Computed values

compound; symmetry; system; theory; remark; substitution energy E_sub [eV]
rhombohedral Ti2WNb2C5; R3m; substitutional hafnium on the niobium site (site 2 of 2), 1 in every 8 substituted; vdW-DF3-opt1; doubtful: it includes the strain energy of another functional's geometry; -0.7